r2SCAN predicts that the (11-20) surface of Sc4Pd2AuIn in R-3m (9.5 Å film) has an E_surf of 1.2 J m-2.